ZrTi5Sn2 (space group I4/mmm); HSE06 (remark: doubtful: the cell and its end members may not have kept one structure); ΔH$_{mix}$ relative to Ti$_{3}$Sn (Pm$\bar{3}$m) and Zr$_{3}$Sn (Pm$\bar{3}$m) 26.89 meV atom⁻¹